| Crystal | Space group | Theory | Theoretical gap of one spin [eV] |
|---|---|---|---|
| monoclinic Sc₃BrCl₇ | Cm | hybrid DFT (HSE06) | 4.80 |